Simulation summary

zinc-blende gallium antimonide (F-43m), Pt incorporated on the Ga sublattice by hybrid DFT (HSE06) => nearest-neighbor Pt-Sb distance (charge state 0) 2.56 Å, displacement of Pt from the lattice site in charge state 0 0.12 Å, nearest-neighbor Pt-Sb distance (charge state -1) 2.55 Å, displacement of Pt from the lattice site in charge state -1 0.06 Å